Simulation summary

Formula  Symmetry  System  Method  Remark  Result
W2TiTe6  P-6m2, #187  -  PET-OMat-S (machine-learned potential)  doubtful: it includes the strain energy of another functional's geometry  formation energy -0.24 eV atom⁻¹
Sc3Ni  Cmcm, #63  -1.5% biaxial strain in the (001) plane  PBEsol  -  average volume per atom 19.6 Å³ per atom